DFT results

* otherwise H-covered Si(001)-2×1, reaction Si3H8(g) → SiH(SiH3)2* + H* (dissociative adsorption) at the two atoms of one dimer (bare Si and bare Si), 2.36 nm² cell: r2SCAN+rVV10 d_Si-Si (new bond, final state) 2.35 angstrom, bond distance of the new H-Si bond in the product state 1.49 angstrom
* clean Si(001)-2×1 with one P atom at the nearest top-layer site of the same type, not bonded to the site, reaction SiH3CH3(g) → SiH2CH3* + H* (dissociative adsorption) at the two atoms of one dimer (bare Si and bare Si), 2.36 nm² supercell: r2SCAN+rVV10 d_Si-Si (new bond, final state) 2.34 angstrom, bond distance of the new H-Si bond in the product state 1.49 angstrom